| Compound | Space group | System | Functional | Remark | Highest Γ-point phonon frequency [cm^-1] |
|---|---|---|---|---|---|
| WMnCrAl | F-43m | - | HSE | doubtful; without LO-TO splitting | 304 |
| ordered Cd₀.₄Zn₀.₆O | Cm | -1.2% [100] uniaxial strain | r²SCAN | without LO-TO splitting | 555 |
| TiCoCuAl | Pmmm | - | PET-OMat-S (machine-learned potential) | without LO-TO splitting | 336 |
| ZrS₂Br₂ | C2/m | - | BEEF-vdW | without LO-TO splitting | 539 |